Simulation summary

orthorhombic MnLiP(101) surface (space group Pnma) by r2SCAN meta-GGA -> surface energy 0.78 J/m2
triclinic VBi$_2$Te$_5$ (space group P$\bar{1}$) by r²SCAN+rVV10 -> formation energy -0.32 eV atom⁻¹
monoclinic AlSr$_2$S$_3$ (space group Cm) by r2SCAN meta-GGA -> magnetization M 0.00 μ_B/atom
orthorhombic MoCoSrN$_3$ (space group Pna2$_1$) by r2SCAN meta-GGA -> formation energy -0.57 eV atom⁻¹
tetragonal Ga$_3$Fe$_5$(110) surface (space group I4/mmm) by r2SCAN meta-GGA -> surface energy 1.74 J/m2
tetragonal SiSe$_2$ (space group I$\bar{4}$2d) by diffusion Monte Carlo on cohesion (with LDA's fixed nodes, against r²SCAN) -> ΔE$_{coh}$ (DMC − DFT) 0.04 eV atom⁻¹
tetragonal SnZnSb$_2$ (space group P$\bar{4}$m2) by r²SCAN+rVV10 -> density 5.72 g cm⁻³, energy above the convex hull of competing phases -37 meV per atom, E$_{coh}$ per atom 2.76 eV atom⁻¹, electronic DOS g(E$_F$) 0.02 per eV per atom [measured: SnZnSb2 (phase not stated): density = 5.73 g/cm³ (298 K, X-ray)]
triclinic CrFe$_5$Ni$_3$Li$_6$O$_{15}$ (space group P$\bar{1}$) by r²SCAN+U -> maximum local magnetic moment 3.97 μ_B, magnetisation μ$_{0M}$ 0.95 T, min(E$_{non}$-FM) − E$_{FM}$ -49 meV per magnetic atom
orthorhombic TiBaCs$_2$Se$_5$ (space group P2$_1$2$_1$2$_1$) by rev-vdW-DF2 -> magnetization M 0.00 μ_B/atom
hexagonal GdAsO$_3$ (space group P6$_3$/mmc) by r2SCAN meta-GGA -> atomic volume 14.2 Å³/atom
(NH4)3NaLiAl7SnF30 (space group P1) by HSE06 hybrid DFT -> magnetization M 0.00 μ_B/atom
Mn2Co3Si (space group Cmmm), (001) surface by r2SCAN meta-GGA -> surface energy 2.41 J/m2
rhombohedral Fe$_3$Cu$_3$Se$_8$ (space group R$\bar{3}$m) by r2SCAN meta-GGA (remark: the magnetic order is undecided) -> maximum local magnetic moment 3.18 μ_B, magnetisation μ$_{0M}$ 0.12 T, abs((N_↑ − N_↓)/(N_↑ + N_↓)) at E$_F$ 3 %, min(E$_{non}$-FM) − E$_{FM}$ -1.6 meV per magnetic atom
monoclinic PdSc$_2$Ge(001) surface (space group P2$_1$/m) by r2SCAN meta-GGA -> surface energy 1.38 J/m2
monoclinic In$_3$SbS$_4$ (space group P2$_1$/m) by r²SCAN+rVV10 -> formation energy -0.62 eV atom⁻¹
triclinic Bi$_2$SiTe$_5$ (space group P$\bar{1}$) by r²SCAN+rVV10 -> calculated E$_{gap}$ 0.67 eV
triclinic ZrMnGeN$_3$ (space group P1) by r2SCAN meta-GGA -> formation energy -0.86 eV atom⁻¹
orthorhombic NiSeO$_3$ (space group Pnma) by r²SCAN+U -> bulk modulus K 115 GPa
hexagonal WZn$_3$O$_5$ (space group P$\bar{6}$2c) by r2SCAN meta-GGA -> density 6.53 g cm⁻³, energy above the convex hull of competing phases 216 meV per atom, E$_{coh}$ per atom 4.54 eV atom⁻¹
LiIn2RuO6 (space group R3) by r2SCAN meta-GGA -> formation energy -1.59 eV atom⁻¹
V3Mn2Fe (space group Cmmm) by r2SCAN meta-GGA -> bulk modulus K 100 GPa
ZnCo2MnO4 (space group Pm) by r²SCAN+U -> modulus of rigidity (G) 33 GPa, Young's modulus 93 GPa
NiMnTi₂Ge₂(120) surface (space group Pmn2₁) by r²SCAN+rVV10 -> surface energy 1.89 J/m2
hexagonal Mn$_4$TiZr (space group P6$_3$mc) by r2SCAN meta-GGA -> modulus of rigidity (G) 83 GPa, Young's modulus 187 GPa
Cu2TiO4 (space group P2/m) by r²SCAN+U+rVV10 -> magnetization M 0.00 μ_B/atom
NiPd6In (space group Fm-3m) by r2SCAN meta-GGA -> formation energy -0.19 eV atom⁻¹
monoclinic CoCaC (space group P2$_1$/c) by r2SCAN meta-GGA (remark: not an altermagnet) -> spin polarisation of the current along its most favourable direction 0.00 %, maximum altermagnetic splitting ΔE$_{max}$ 0.00 eV, mean altermagnetic spin-splitting energy ⟨ΔE⟩ 0.000 eV
Ni2SiTe4 (space group I4/mmm) by r²SCAN+rVV10 -> magnetization M 0.00 μ_B/atom
orthorhombic FeWC (space group Pnma) by r2SCAN meta-GGA -> density 13.41 g cm⁻³, E$_{coh}$ per atom 6.53 eV atom⁻¹, electronic DOS g(E$_F$) 0.40 per eV per atom
FeGeTe3 (space group Cc) by r²SCAN+rVV10 -> maximum local magnetic moment 3.19 μ_B, magnetisation μ$_{0M}$ 0.00 T, min(E$_{non}$-FM) − E$_{FM}$ -119 meV per magnetic atom
AlSi5B23 (space group P1) by diffusion Monte Carlo on cohesion (with LDA's fixed nodes, against r²SCAN+rVV10) -> ΔE$_{coh}$ (DMC − DFT) -0.26 eV atom⁻¹
triclinic YbSiBr$_6$ (space group P1) by r²SCAN+rVV10 -> density 3.96 g cm⁻³, energy above the convex hull of competing phases 12 meV per atom, E$_{coh}$ per atom 3.39 eV atom⁻¹, electronic DOS g(E$_F$) 0.62 per eV per atom